Computed values

Crystal, Space group, Method, Remark, Formation energy from the elements [eV atom⁻¹]
VNb2Mo4, "R3m, rhombohedral", r²SCAN, -, 0.31
Cs2WOBr5, "I4mm, tetragonal", BEEF-vdW, doubtful: it includes the strain energy of another functional's geometry, -1.51
ZrGeSi2O8, "Pm, monoclinic", LAK, doubtful: it includes the strain energy of another functional's geometry, -2.69
CeV2, "P6/mmm, hexagonal", GGA-PBEsol, -, 0.57
KAl2TaO6, "R-3, rhombohedral", HSE, -, -2.72
Au8Bi2Sb, "C2/m, monoclinic", PET-MAD-S 1.6 (machine-learned potential), -, 0.08
AgCd2GaSe4, "Cm, monoclinic", GGA-PBEsol, -, -0.44
Sc3Hf2TaIr6, Cmmm, optB88-vdW, doubtful: it includes the strain energy of another functional's geometry, -0.95
Ag2Sn3PbAs6, "P1, triclinic", r²SCAN, -, -0.01
ZrNbGa, I4/mmm, HSE, doubtful: it includes the strain energy of another functional's geometry, -0.52
InGaAl4P2As4, "C2/m, monoclinic", r²SCAN, -, -0.21
Ti4Ru3Cu, "Fmmm, orthorhombic", GGA-PBEsol, -, -0.56